First-principles data

ωB97M-V//ωB97X-D3(BJ) gives the reactant complex of the gas-phase protolysis Pt(acac)2 + HCl → Pt(acac)Cl + Hacac (singlet; Hacac: acetylacetone (enol), acac: acetylacetonate) (remark: not checked against measurements) an enthalpy relative to the separated reactants at 298 K of -28.8 kJ mol⁻¹.
r2SCAN-D4//ωB97X-D3(BJ) gives the reactant adduct in the vapor-phase ligand-exchange step RhF₆ + Al(CH₃)₂Cl → RhClF₅ + Al(CH₃)₂F (spin-3/2 state) (remark: not checked against measurements) an enthalpy relative to the separated reactants at 298 K of -286.9 kJ mol⁻¹.
r2SCAN-D4//ωB97X-D3(BJ) predicts that an intermediate species in the vapor-phase ligand exchange of CuI with AlCl₃ producing CuCl and AlCl₂I (singlet state, old and new bonds both present) (remark: not checked against measurements) has an enthalpy relative to the separated reactants at 298 K of -158.4 kJ mol⁻¹.
ωB97M-V//ωB97X-D3(BJ) gives the reactant complex of the gas-phase oxidative addition MoBr4 + Si2H6 → Mo(SiH3)2Br4 (triplet) (remark: not checked against measurements) an enthalpy relative to the separated reactants at 298 K of -11.2 kJ mol⁻¹.
PBE0-D3(BJ)//ωB97X-D3(BJ) gives the reactant complex of the gas-phase reaction MoF6 + Si(NH2)4 → Mo(NH2)F5 + SiF(NH2)3 (singlet; second reactant: a molecular model of an amino group; surface modeled: silicon nitride) (remark: not checked against measurements) an enthalpy relative to the separated reactants at 298 K of -57.4 kJ mol⁻¹.
PW6B95-D3(BJ)//ωB97X-D3(BJ) gives the reactant complex of the gas-phase oxidative addition Ru(C2H5)Cp(CO) + HCl → RuH(C2H5)CpCl(CO) (spin multiplicity 1) (remark: not checked against measurements) an enthalpy relative to the separated reactants at 298 K of -26.3 kJ mol⁻¹.
PW6B95-D3(BJ)//ωB97X-D3(BJ) gives the reactant complex of the gas-phase ligand exchange MoH2Cp2 + AlI3 → MoHCp2I + AlHI2 (spin multiplicity 1) (remark: not checked against measurements) an enthalpy relative to the separated reactants at 298 K of -145.7 kJ mol⁻¹.
r2SCAN-D4//ωB97X-D3(BJ) gives the reactant complex of the gas-phase ligand exchange Si(CH3)3(N(CH3)2) + Zn(C2H5)2 → Si(CH2CH3)(CH3)2(N(CH3)2) + Zn(C2H5)(CH3) (spin multiplicity 1) (remark: not checked against measurements) an enthalpy relative to the separated reactants at 298 K of -39.3 kJ mol⁻¹.
ωB97M-V//ωB97X-D3(BJ) gives the entrance-channel complex of the gas-phase InF₃ + SiCl₃ → InF₂ + SiCl₃F abstraction (spin doublet) (remark: not checked against measurements) an enthalpy relative to the separated reactants at 298 K of -41.4 kJ mol⁻¹.
PW6B95-D3(BJ)//ωB97X-D3(BJ) gives the reactant complex of the gas-phase ligand exchange Pt(acac)2 + AlH3 → PtH(acac) + AlH2(acac) (singlet; acac: acetylacetonate) (remark: not checked against measurements) an enthalpy relative to the separated reactants at 298 K of -80.3 kJ mol⁻¹.
ωB97M-V//ωB97X-D3(BJ) gives the product complex of the gas-phase reaction Hf(CH3)2Cp2 + Si(OH)2(OSiH3)2 → Hf(OSi(OH)(OSiH3)2)(CH3)2Cp + CpH (singlet; second reactant: a molecular model of a geminal silanol; surface modeled: silica) (remark: not checked against measurements) an enthalpy relative to the separated reactants at 298 K of -44.2 kJ mol⁻¹.
ωB97M-V//ωB97X-D3(BJ) predicts that the product complex of the gas-phase silylation Cu(acac)2 + SiH4 → Cu(SiH3)(acac) + Hacac (doublet; Hacac: acetylacetone (enol), acac: acetylacetonate) (remark: not checked against measurements) has an enthalpy relative to the separated reactants at 298 K of 67.4 kJ mol⁻¹.